Simulation summary

When C15 ZrZn₂ in No. 227 is calculated with DFT-PBE, the min. optical phonon freq. at Γ (imag. as negative) is 97.82 1/cm.
We ran DFT-PBE on Hg2O in Pn-3m (on the lattice of Ag2O) and found that its min. optical phonon freq. at Γ (imag. as negative) is -90.71 1/cm.
We ran PBE+D3(BJ) on InN in F-43m (-3% biaxial strain in the (001) plane) and found that its min. optical phonon freq. at Γ (imag. as negative) is 453.9 1/cm.
When the zinc sulfide ZnS in No. 156 is calculated with DFT (r2SCAN), the min. optical phonon freq. at Γ (imag. as negative) is 33.86 1/cm, the mean high-frequency relative permittivity is 5.423, the static refractive index n(0) averaged over directions is 2.329 and the optical birefringence (extraordinary minus ordinary) is 0.007. Measurements on ZnS (phase not stated) find an electronic permittivity of 5.07 (300 K) and a refractive index of 2.356 (Ag-activated). Measurements on ZnS (wurtzite, P63mc) find a size of the birefringence of 0.004 (single crystal, at 1400 nm).
When Ge in No. 194 is calculated with DFT-PBEsol, the min. optical phonon freq. at Γ (imag. as negative) is -37.38 1/cm.
We ran PET-OMat-S (machine-learned potential) on the calcium manganese oxide Ca₃Mn₂O₈ in No. 166 and found that its min. optical phonon freq. at Γ (imag. as negative) is -116.0 1/cm.
When Ba2BiSbO6 in R-3 is calculated with DFT-PBEsol, the min. optical phonon freq. at Γ (imag. as negative) is 19.60 1/cm.
When B2NP in R3m (-1% biaxial strain in the (0001) plane) is calculated with PET-MAD-S 1.6 (machine-learned potential), the min. optical phonon freq. at Γ (imag. as negative) is 308.1 1/cm.
When AgAsO3 in C2/c (+1.8% shear strain between [100] and [010]) is calculated with DFT-PBE, the min. optical phonon freq. at Γ (imag. as negative) is 34.59 1/cm.
We ran MACE-MPA-0 (machine-learned potential) on NbZn3 in Pm-3m (on the lattice of MnZn3) and found that its min. optical phonon freq. at Γ (imag. as negative) is 172.3 1/cm.
We ran Tersoff (force field) on Ge3Si5 in Cmm2 (-1.6% uniaxial strain along [010]) and found that its min. optical phonon freq. at Γ (imag. as negative) is 170.1 1/cm.
We ran DFT-PBEsol on sinoite (Si₂N₂O) (-2.4% biaxial strain in the (010) plane) and found that its min. optical phonon freq. at Γ (imag. as negative) is 191.5 1/cm.
When intermetallic Fe₆PtNi₅ in No. 123 is calculated with PET-OMat-S (machine-learned potential), the min. optical phonon freq. at Γ (imag. as negative) is 50.04 1/cm.
When the aluminum gallium phosphide AlGaP₂ in No. 115 (-2.25% uniaxial strain along [110], other dimensions held) is calculated with GFN1-xTB (tight binding), the min. optical phonon freq. at Γ (imag. as negative) is 102.0 1/cm.
We ran MACE-MPA-0 (machine-learned potential) on Na2LiSbO4 in P-6m2 (-1% biaxial strain in the (0001) plane) and found that its min. optical phonon freq. at Γ (imag. as negative) is 96.83 1/cm.
We ran PET-OMAD-S (machine-learned potential) on Nb4AsP3 in C2 and found that its min. optical phonon freq. at Γ (imag. as negative) is 129.5 1/cm.